Within r²SCAN, nitrogen at the oxygen position paired with fluorine at the oxygen position in zircon (O4SiZr) (charge 0) (remark: such values missed their lab check; the frozen core may make Si's shifts 10 to 20% too large) is found to have a Si 2p XPS binding energy shift from the pristine host (initial-state approximation, one atom 1.1 Å away from the defect center) of 0.08 eV and a Si 2p XPS binding energy shift from the pristine host (initial-state approximation, one atom 4.7 Å away from the defect center) of 0.12 eV.
A nitrogen interstitial paired with titanium at the silicon position in 4H-CSi (4H polytype, charge -1, on the Si site with 4 C at 1.88 to 1.89 Å and the C site with 4 Si at 1.88 to 1.90 Å) was studied in r²SCAN (remark: such values missed their lab check), where its average change in silicon 2p binding energy from its perfect-crystal value for 2 atoms 2.9 Å from the defect center (initial-state approximation) equals -0.41 eV, its average change in carbon 1s binding energy from its perfect-crystal value for 2 atoms 3.6 Å from the defect center (initial-state approximation) equals -0.36 eV and its average change in silicon 2p binding energy from its perfect-crystal value for 2 atoms 3.7 Å from the defect center (initial-state approximation) equals -0.44 eV.